With HSE06, we obtain for Ca3N6Pa2Zr (C2/m) a calculated energy gap including spin-orbit interaction of 0.00 eV.
With r²SCAN, we obtain for As2Sc3 (Pnma) a Sc 3d electron count per atom (filled states) of 1.9, an occupied Sc 3d band center relative to the Fermi level of -2.00 eV, an As 4s electron count per atom (filled states) of 1.6, an occupied As 4s band center relative to the Fermi level of -11.38 eV, an As 4p electron count per atom (filled states) of 4.1 and an occupied As 4p band center relative to the Fermi level of -3.36 eV.